Calculated properties

CuNiFeCr (110) surface (No. 99), d_slab = 3.4 Å; DFT (PBE) (remark: doubtful: it includes the strain energy of another functional's geometry); specific surface energy 2.1 J/m^2
ZrRbCsF₆ (No. 156); PW91; E_form -3.7 eV atom⁻¹